Simulation summary

| crystal | space group | case | theory | result |
|---|---|---|---|---|
| HgZn3Te4 | Pm | neutral Te vacancy (site 4 of 4), 32-atom cell, from the pure elements | PBEsol | formation enthalpy 1.58 eV |
| Sc7BiTe2Se2 | P1 | far pair | optB86b-vdW | mean density of states in a window of roughly ±0.4 eV centred on EF 0.903 states/eV per atom |
| Cu2AlTeSe2(1 0 0) surface | Cmc21 | 11.8 Å film | HSE06 | electron work function 5.88 eV |
| TiAgZnIn(1 1 0) surface | P4mm | 6.3 Å film | PBEsol | surface energy 1.29 J m⁻² |
| K2LiInAs2 | Cmce | (110) surface, 14.8 Å film | HSE12s | calculated minimum vertical band gap 1.307 eV |
| CaMg2AsSb | P3m1 | (11-20) surface, 11.2 Å film | HSE06 | calculated minimum vertical band gap 1.572 eV |
| CuInCr4Se8 | I-4m2 | As substituting for Se (next to 3 Cr and 1 Cu), 1 in 16 | PBEsol | mean density of states in a window of roughly ±0.4 eV centred on EF 0.219 states/eV per atom; spin polarization around the Fermi energy 55.44 %; net spin magnetisation per cell 22.57 μ_B; maximum atom-resolved spin moment 2.888 μ_B |
| ThRhSb | F-43m | (110) surface, 11.7 Å film | r2SCAN+SOC | surface energy 1.20 J m⁻² |